r²SCAN on r²SCAN+rVV10 geometries run on clean (101̄0)-oriented GaN surface, B atom (in B2H6; bonded to 4 H) of reacted B2H6 (rearranged), adsorbed at an areal density of 1.01/nm² (remark: other products may be lower) finished: Q_Bader of B (ground state) = 1.76 e, Q_Bader of B (final state, incl. core-hole charge) = -0.01 e, change in adsorbate Bader electron population from the ground state to the core-hole state (overestimates electron transfer) = 0.28
DFT-r2SCAN run on additional B atom in a-WSi₂, in one cell, at the highest saddle of the easiest endless path, with nearby atoms Si 1.96, W 2.08, W 2.13, W 2.18 Å away (remark: a learned potential made the glass) finished: atoms-in-molecules (AIM) net charge on the B atom = -1.07 e, approximate partial atomic volume of boron = 14.2 Å³, largest shift in a host atom's position (one silicon atom) = 0.47 Å